Calculated properties

When YScAl2O6 (space group R3) is calculated with AM05, the formation enthalpy is -3.2 eV/atom.
When Nb₃CN₂ (space group Immm, #71) is calculated with GGA-PBEsol (remark: doubtful: it includes the strain energy of another functional's geometry), the formation enthalpy is -1.0 eV/atom.